Simulation summary

Formula & Functional & Remark & 0 K thermochemical threshold energy [eV] \\
\hline
gas-phase dissociative electron attachment e⁻ + Al(vinyl) → Al⁻ + C2H3 & B2GP-PLYP-D3(BJ)//ωB97X-D3(BJ) & not checked against measurements & 3.10 \\
gas-phase dissociative ionization e⁻ + Si(OMe)3(OCH2CF3) → Si(OMe)3 + OCH2CF3⁺ (rearranged) + 2 e⁻ & PBE0-D3(BJ)//ωB97X-D3(BJ) & not checked against measurements & 13.08 \\